First-principles data

[PBEsol] MnTe [I-4m2], Se substituting for Te, 1 in 16: calculated maximum gap around the Fermi energy = 1.007 eV, calculated energy gap between occupied and unoccupied states = 1.007 eV; vs experimental value: undoped MnTe (P63/mmc): band gap 1.3 eV (approximate)